DFT results

Within r2SCAN, 2H-CuScO2 [P63/mmc] is found to have a hole Fröhlich mass of 6.4 mₑ and an electron Fröhlich mass of 1.1 mₑ.
SiN2 [Pa-3] was studied in r2SCAN, where its hole Fröhlich mass equals 0.92 mₑ and its electron Fröhlich mass equals 0.72 mₑ.
monoclinic Na$_{3}$InP$_{2}$O$_{8}$ [C2/m] was studied in r2SCAN, where its hole Fröhlich mass equals 2.3 mₑ and its electron Fröhlich mass equals 0.54 mₑ.
Within r2SCAN, zinc blende BeTe is found to have a hole Fröhlich mass of 0.47 mₑ and an electron Fröhlich mass of 0.43 mₑ.